V_O in amorphous In-Ga-O (In:Ga = 3:1 at. ratio), site-averaged (5 sites), O site coordinated by 2 In + 1 Ga; HSE06 (remark: a learned potential made the glass; not checked against measurements); lowest single-hop barrier (charge +2, the vacancy moves) 0.66 eV
substitutional Cl on the O site in amorphous In-Zn-O (In:Zn = 1:3), averaged across sites; DD-PBE0 (remark: a learned potential made the glass; not checked against measurements; a lower hop is often missed; one hop doesn't show how mobile it is); lowest single-hop barrier (charge +1, Cl moves to another place) 1.97 eV